When the band of the umbrella of CH3 bonded to N (3 modes per cell) at the reacting site after the step O-H* + Hf(NEtMe)4 → O-Hf(NEtMe)3* + HNEtMe on Si(100)-(2×1) with 0.5 ML OH and 0.5 ML H (one of each on every dimer, OH all on one side of the row) (cell area 1.2 nm²) is calculated with r²SCAN+rVV10 (remark: not checked against measurements; the product may have lower forms), the per-cell infrared absorption intensity for light polarized normal to the surface is 0.7 km/mol.

We ran r²SCAN+rVV10 on a surface Ta atom (bonded to 10 Ta, and to O of the adsorbate; 0.1 Å above the adsorbate-free surface's top heavy atom; one of 2 alike) beside the adsorbed product of the step OMe* → H2C=O* + H* (earlier: OMe is adsorbed alone) on bare Ta(110) (coverage 0.81 per nm²) (remark: the product may have lower forms) and found that its d_min(Ta–Ta) is 2.81 Å, its Ta-Ta bond length (max) is 3.45 Å and its surface–adsorbate Ta–O bond length is 2.08 Å.

When gaseous Sn(N(CH3)2)3(C2H5) is calculated with ωB97X-D3(BJ), the permanent electric dipole moment (μ) is 1.15 D.

We ran PBE0-D3(BJ)/SMD//B3LYP-D4 on the aqueous reaction H2O2 + TiF3(NH2) → NH3 + TiF3(OOH) (undissociated molecules at 1 mol/L in pure water, no explicit solvent) (remark: checked against only a few measurements) and found that its ΔrG(25 °C) is -50.0 kJ mol⁻¹.

We ran HSE06 on As on Ga's site near the interface of pseudomorphic In0.5Ga0.5As on InP(001) (2.3 Å into the In0.5Ga0.5As from interface 1, at a site bonded to 4 As) (remark: one site in one model) and found that its M_tot (spin) for charge state +2 is 0.00 Bohr magnetons, its shortest bond distance from the As atom, to a neighboring As, charge state +2 is 2.468 Å and its IAO charge of the As atom, charge state +2 is 0.34 e.

We ran LAK on r²SCAN geometries on an O atom (bonded to 3 In and 1 Ga; 3.57 Å from the defect) at interstitial H (charge +1; as a hydroxyl; nearest metals In at 2.6 Å, In at 2.6 Å, Ga at 2.6 Å, Ga at 2.7 Å and In at 3.0 Å) in amorphous multicomponent oxide with In, Ga and Zn cations in a mole ratio of 3:2:1 (remark: such values missed their lab check; a learned potential made the glass) and found that its ¹⁷O C_Q is -2.51 MHz.

When vacancy-mediated iron diffusion in niobium trialuminide (NbAl3) (I4/mmm) (substitutional on the Al site, paired with an Al vacancy, chemical potentials limited by the elemental phases or spontaneous vacancy formation, competing compounds neglected) is calculated with optB86b-vdW on r²SCAN geometries (remark: the same calculation in r2SCAN missed its lab check; diffusion in real samples may be far faster), the Q with thermal equilibrium vacancies (Nb-rich limit) is 2.71 eV and the Q with thermal equilibrium vacancies (Al-rich limit) is 3.27 eV.

We ran HSE06 + a hydrogenic model with r²SCAN's band mass on Zn on Al's site in Ga7AlAs8 (F-43m) (an ordered alloy) (remark: spin-orbit coupling matters here, and is left out; not checked against measurements) and found that its (0/1-) acceptor level above the valence band is 0.04 eV and its (0/1-) acceptor level below the conduction band is 1.45 eV.

We ran r²SCAN on r²SCAN+rVV10 geometries on a Ta atom (bonded to 5 F, and to 2 O of the surface) of intact adsorbed TaF5 on amorphous HfO2 surface at a coverage of 6.7 OH per nm² (coverage = 0.84/nm2) (remark: one small patch, and a learned potential made the glass; less sure, as electrons probably drifted into a level that the hole pulls down) and found that its q_Bader(Ta) with the core hole (hole charge included) is 3.05 e and its core-hole-induced increase in the adsorbate's Bader electron count (overestimates CT) is 0.48.

We ran r2SCAN on an O vacancy near the interface of orthorhombic HfO2(100) on amorphous Al2O3 (5.9 Å into the orthorhombic HfO2 from interface 1, at a site bonded to 3 Hf) (remark: one site in one model; the same calculation in HSE06 missed its lab check) and found that its trap level Et(0/-2) referenced to EV of orthorhombic HfO2 is 4.39 eV.

We ran r2SCAN on carborundum (SiC) (F-43m) (shear plane (001), shear direction [100], remaining stresses zero) and found that its E_strain at shear strain γ = 1.4% is 1.7 meV/atom, its E_strain at shear strain γ = 3.5% is 10.4 meV/atom, its E_strain at shear strain γ = 7% is 41.2 meV/atom, its E_strain at shear strain γ = 10.5% is 92.1 meV/atom, its E_strain at shear strain γ = 14% is 162.3 meV/atom and its E_strain at shear strain γ = 17.5% is 250.1 meV/atom.

When zinc-site silver in MgZnO2 (Pmc2_1) (ordered alloy) is calculated with DD-RSH-CAM (remark: this method missed its lab check on levels), the E_ZPL (hole capture, initial charge -1) is 2.88 eV, the relaxation energy E_rel (hole capture, initial charge -1) is 0.93 eV, the average phonon energy for hole capture in charge state -1 is 55 meV, the lower-bound Huang-Rhys factor for capture of a hole by the defect with charge -1 is 16.9, the classical hole capture barrier from the configuration coordinate diagram (initial charge -1) is 1.02 eV and the vertical emission energy for radiative hole capture by the -1 state is 1.95 eV.